Computed values

DFT (PBEsol) gives ZnNa2O2 (space group R-3m) (remark: without LO-TO splitting) a highest Γ-point phonon frequency of 395 cm⁻¹.

hybrid DFT (HSE06) gives Y3PBi2 (space group P-3m1) (remark: without LO-TO splitting) a highest Γ-point phonon frequency of 254 cm⁻¹.